First-principles data

Q: What does r2SCAN meta-GGA give for Ba1 Mg1 O6 Pt2 (C2/m)?
A: The B_0 is 94 GPa.

Task: estimate the r2SCAN meta-GGA result for Au3 Pd2 (C2/m).
Answer: density 16.24 g/cm3, energy relative to competing phases -3 meV atom⁻¹, cohesive energy 3.80 eV/atom and Fermi-level density of states 0.30 per eV per atom